With r²SCAN, we obtain for Sc2SiS (space group No. 63) an intraband plasma frequency of 3.04 eV, an rms electron group velocity at E_F of 3.84 ×10⁵ m/s, a ρλ of 21.3 ×10⁻¹⁶ Ω m², an ω_p,min of 2.66 eV, a ħω_p (max) of 3.55 eV and a best-axis ρλ of 15.0 ×10⁻¹⁶ Ω m². Calculations on Hf2Zr4In3C3 (space group No. 15) with r²SCAN yield an intraband plasma frequency of 3.72 eV, an rms electron group velocity at E_F of 6.20 ×10⁵ m/s, a ρλ of 22.9 ×10⁻¹⁶ Ω m², an ω_p,min of 1.76 eV, a ħω_p (max) of 4.38 eV and a best-axis ρλ of 16.9 ×10⁻¹⁶ Ω m². Calculations on Sr2Pd3CuSb4 (space group P-4m2) with r²SCAN yield an intraband plasma frequency of 4.19 eV, an rms electron group velocity at E_F of 6.41 ×10⁵ m/s, a ρλ of 18.8 ×10⁻¹⁶ Ω m², an ω_p,min of 3.44 eV, a ħω_p (max) of 4.52 eV and a best-axis ρλ of 16.2 ×10⁻¹⁶ Ω m². With r²SCAN, we obtain for ScPdAs (space group P21/m) an intraband plasma frequency of 1.00 eV, an rms electron group velocity at E_F of 2.39 ×10⁵ m/s, a ρλ of 133 ×10⁻¹⁶ Ω m², an ω_p,min of 0.76 eV, a ħω_p (max) of 1.13 eV and a best-axis ρλ of 98.3 ×10⁻¹⁶ Ω m². With r²SCAN, we obtain for Ca2Pd2Al (space group No. 43) an intraband plasma frequency of 2.57 eV, an rms electron group velocity at E_F of 3.47 ×10⁵ m/s, a ρλ of 29.4 ×10⁻¹⁶ Ω m², an ω_p,min of 1.84 eV, a ħω_p (max) of 3.35 eV and a best-axis ρλ of 18.6 ×10⁻¹⁶ Ω m². Calculations on Ca2Pt2Zn (space group No. 15) with r²SCAN yield an intraband plasma frequency of 3.31 eV, an rms electron group velocity at E_F of 5.15 ×10⁵ m/s, a ρλ of 24.7 ×10⁻¹⁶ Ω m², an ω_p,min of 2.67 eV, a ħω_p (max) of 4.05 eV and a best-axis ρλ of 17.3 ×10⁻¹⁶ Ω m². Calculations on Ti5FeZn4 (space group P4/mmm) with r²SCAN yield an intraband plasma frequency of 2.89 eV, an rms electron group velocity at E_F of 3.67 ×10⁵ m/s, a ρλ of 22.5 ×10⁻¹⁶ Ω m², an ω_p,min of 1.28 eV, a ħω_p (max) of 3.43 eV and a best-axis ρλ of 16.4 ×10⁻¹⁶ Ω m². With r²SCAN, we obtain for Sr2Mg2Au (space group No. 15) an intraband plasma frequency of 3.17 eV, an rms electron group velocity at E_F of 4.22 ×10⁵ m/s, a ρλ of 22.0 ×10⁻¹⁶ Ω m², an ω_p,min of 2.66 eV, a ħω_p (max) of 3.76 eV and a best-axis ρλ of 17.0 ×10⁻¹⁶ Ω m². Calculations on Fe3Co4 (space group No. 166) with r²SCAN yield an intraband plasma frequency of 6.59 eV, an rms electron group velocity at E_F of 6.35 ×10⁵ m/s, a ρλ of 9.25 ×10⁻¹⁶ Ω m², an ω_p,min of 6.38 eV, a ħω_p (max) of 6.68 eV and a best-axis ρλ of 8.85 ×10⁻¹⁶ Ω m². Calculations on MoCoZn2 (space group No. 99) with r²SCAN yield an intraband plasma frequency of 4.57 eV, an rms electron group velocity at E_F of 6.03 ×10⁵ m/s, a ρλ of 14.7 ×10⁻¹⁶ Ω m², an ω_p,min of 3.33 eV, a ħω_p (max) of 5.08 eV and a best-axis ρλ of 11.8 ×10⁻¹⁶ Ω m². Calculations on Y2Cu (space group No. 12) with r²SCAN yield an intraband plasma frequency of 2.44 eV, an rms electron group velocity at E_F of 2.70 ×10⁵ m/s, a ρλ of 24.5 ×10⁻¹⁶ Ω m², an ω_p,min of 1.79 eV, a ħω_p (max) of 2.90 eV and a best-axis ρλ of 18.8 ×10⁻¹⁶ Ω m². Calculations on Cu2Ag2Au3 (space group No. 65) with r²SCAN yield an intraband plasma frequency of 7.81 eV, an rms electron group velocity at E_F of 11.8 ×10⁵ m/s, a ρλ of 9.77 ×10⁻¹⁶ Ω m², an ω_p,min of 7.20 eV, a ħω_p (max) of 8.16 eV and a best-axis ρλ of 8.75 ×10⁻¹⁶ Ω m². With r²SCAN, we obtain for Pt5Cu6 (space group No. 1) an intraband plasma frequency of 3.77 eV, an rms electron group velocity at E_F of 3.58 ×10⁵ m/s, a ρλ of 13.9 ×10⁻¹⁶ Ω m², an ω_p,min of 3.20 eV, a ħω_p (max) of 4.14 eV and a best-axis ρλ of 11.2 ×10⁻¹⁶ Ω m². With r²SCAN, we obtain for V2WB6 (space group No. 191) an intraband plasma frequency of 6.30 eV, an rms electron group velocity at E_F of 5.54 ×10⁵ m/s, a ρλ of 7.39 ×10⁻¹⁶ Ω m², an ω_p,min of 5.91 eV, a ħω_p (max) of 7.02 eV and a best-axis ρλ of 5.88 ×10⁻¹⁶ Ω m². With r²SCAN, we obtain for Sc2RhGe2 (space group No. 12) an intraband plasma frequency of 2.62 eV, an rms electron group velocity at E_F of 3.41 ×10⁵ m/s, a ρλ of 25.6 ×10⁻¹⁶ Ω m², an ω_p,min of 2.07 eV, a ħω_p (max) of 3.00 eV and a best-axis ρλ of 19.6 ×10⁻¹⁶ Ω m². With r²SCAN, we obtain for BaPdSn2Ge (space group No. 107) an intraband plasma frequency of 4.12 eV, an rms electron group velocity at E_F of 7.48 ×10⁵ m/s, a ρλ of 22.7 ×10⁻¹⁶ Ω m², an ω_p,min of 3.59 eV, a ħω_p (max) of 4.36 eV and a best-axis ρλ of 21.1 ×10⁻¹⁶ Ω m².